DFT results

## lithium palladium iodide (Li2PdI6), nanosheet
HISS results
ionization potential: 7.00 eV